{"compound": "interstitial Ge in amorphous Si3N4", "system": "q = +2, average of the lowest-energy sites of the cells", "method": "r²SCAN", "remark": "this method missed its lab check; a learned potential made the glass; the guest binds to a flaw of the glass in some cells", "distance from Ge to its nearest neighbor [Å]": 1.90}
{"compound": "hexagonal GaN", "space_group": "P63mc", "system": "substitutional Ge on the Ga site at a pure-edge threading dislocation (b = a), Burgers vector 1/3⟨11-20⟩, line along [0001], glide plane (1-100), core structure: 5/7 ring, one defect per 10.4 Å of line", "method": "r²SCAN", "nearest-neighbor distance of Ge in bulk, q = +1 [Å]": 1.88, "Löwdin atomic charge on Ge in the bulk (q = +1) [e]": 1.26}